DFT results

RPBE on r²SCAN geometries gives Mg migration by the interstitial mechanism in ZrB2 in P6/mmm (remark: not checked against measurements; may not be converged with the cell's size) a solution energy at the highest saddle (against bulk Mg) of 12.49 eV.
r²SCAN+rVV10 + harmonic transition-state theory on rescaled r²SCAN geometries and vibrations predicts that B migration by the interstitial mechanism in CoSi in P213 (remark: not checked against measurements; most of the impurity would be trapped at vacancies, so a measured diffusivity would be lower) has a log10 of the diffusivity in m²/s (100 °C) of -28.2, a log10 of the diffusivity in m²/s (400 °C) of -18.2, a log10 of the diffusivity in m²/s (800 °C) of -13.5, an activation energy of diffusion (Arrhenius slope at 400 °C) of 1.66 eV and a log10 of the diffusion prefactor D0 in m²/s (400 °C) of -5.7.
optB88-vdW//rev-vdW-DF2 gives isomerization of the cyclic adsorbate cyclo[CCCHCH(O)CH]* to ring-opened CHCCCHCHO* on Ir(100) (remark: not checked against measurements) a reaction energy (each species adsorbed separately) of -0.36 eV.
PBEsol ΔSCF on r²SCAN geometries gives a Ti atom (bonded to 4 N at 1.98 to 2.17 Å and 2 O at 2.15 to 2.22 Å; 3.2 Å from the defect's centre; in the electrode's outer plane) at Al on N's site (2.1 Å into the amorphous Al2O3 from the electrode's outer plane) in a stack of metal-insulator-metal stack (amorphous Al$_{2}$O$_{3}$, TiN(001) electrodes, O excess of 5.2 atoms/nm²) (remark: atoms' shifts narrowly missed their lab check; one small model of the interface; the stack has a lower, rebuilt form; includes a wider rearrangement of the stack; atoms move off their sites) a core-level Ti 2p binding-energy shift (relative to the same atom without the defect) of -0.46 eV, an initial-state part of the Ti 2p shift (relative to the same atom without the defect) of -0.28 eV and a final-state (screening) part of the Ti 2p shift (relative to the same atom without the defect) of -0.18 eV.
HSE06 at r²SCAN's lattice gives Si on Ga's site next to Zn on Ga's site in β-Ga2O3 in C2/m (charge 0, at a 4-fold site of Ga, C1 symmetry, local vibrational mode: the 2nd highest of 4, mainly a stretch of O-Si) (remark: its lab check passed, but had no case like this) a harmonic wavenumber of 883 cm-1.
r²SCAN predicts that Ru in Fm-3m (in tension along [210], other stresses relaxed) (remark: past the first instability in r2SCAN) has a volume change (at 20% tensile strain) of 8.0 %.
HSE06 ΔSCF on r²SCAN geometries gives an O atom (neighbours Zn at 1.97 Å (which has 4 O), Ga at 2.03 Å (5 O), In at 2.06 Å (4 O), In at 2.30 Å (6 O); 2.88 Å from the defect) at an O vacancy with one H 2.3 Å away (charge -1; as H on metal; the missing O was bonded to 2 In and 2 Ga; the metals nearest to the vacant site are In at 1.8 Å, Ga at 2.2 Å, In at 2.4 Å, Ga at 2.4 Å and In at 2.8 Å) in amorphous phase of In-Ga-Zn-O with 3:2:1 cation stoichiometry (remark: not checked against measurements; a learned potential made the glass; metals trap two of the electrons, and in HSE06 such forms are almost never as stable as charge +1; without the cell's charged background, about 0.2 eV higher per unit of positive charge) a core-level O 1s binding-energy shift (relative to its element's mean in the defect-free film) of 0.79 eV.
r²SCAN+rVV10 with HSE06 band edges gives Cd-site Ta in CdMg$_{3}$Te$_{4}$ in P$\bar{4}$3m, no. 215 (atomically ordered alloy) (remark: such peaks were too low in GaN) an emission peak if radiative (electron capture at charge +2) of 1.79 eV.